When the initial uptake of RuO4 after the inhibitor trimethoxy(propyl)silane (100 Pa; a full layer wherever it stays) on bare TiN(100) versus amorphous Si3N4 with 4.3 NH2 and 4.3 NH per nm² (precursor at 10 Pa) is calculated with transition-state theory on rev-vdW-DF2//r²SCAN+rVV10 (no better than guessing on published processes) (remark: this method missed its lab check on sticking probabilities; first steps on ideal surfaces, not a film's selectivity; one patch of a glass that a learned potential made; the limits are for a further step that takes 1 s or no time; the slab has a lower form; this approach missed its lab check on selectivity), the lower limit of lg(r_TiN(100)/r_Si3N4) at 350 °C is 7.8 and the upper limit of log10 of the uptake rate on TiN(100) over that on Si3N4 at 350 °C is 10.1.